According to r2SCAN, Sc4ZrN5 in Immm has an absorption of a small sphere in water (400 to 700 nm) of 4.1 μm²/μm³ and an absorption of a small sphere in water (700 to 1350 nm) of 28 μm²/μm³.